DFT results

Zr4CN3 in R-3m, rhombohedral, Nb_Zr defect (next to 3 C and 3 N), substitution level 1/16; PBE; lattice constant a: 3.264 Å; lattice constant c: 32.03 Å; mean distance from the doped site to its 6 nearest neighbours: 2.292 Å; change in volume per atom: -0.799 %